DFT results

Task: estimate the PET-OMat-S (machine-learned potential) result for HfNb2CN2 [Imm2, no. 44].
Answer: energy of formation -1.11 eV/atom

Q: What does AM05 give for a (100)-oriented surface of ferrotapiolite (iron(II) tantalate) (7.2-Å-thick slab)?
A: The largest spin moment on one atom is 3.588 μB.

Q: What does PBE0 give for P substituting for O (P_{O}) (site 5 of 6) in Mg2CdZn3O6 [P3m1, no. 156] (substituted fraction x = 1/18) (remark: doubtful: the moment doesn't fit the electron count, so bands are partly filled on this k-mesh)?
A: The calculated widest gap near the Fermi level is 0.549 eV, the calculated gap between filled and empty levels is 0.000 eV, the net spin moment of the cell is 1.5 μB and the largest spin moment on one atom is 0.415 μB.

Task: estimate the DFT (r2SCAN) result for a (11-20)-oriented surface of ordered Sn0.5Ge0.5Te [R3m, no. 160] (6.4-Å-thick slab) (remark: doubtful: it includes the strain energy of another functional's geometry).
Answer: surface energy 0.33 J/m2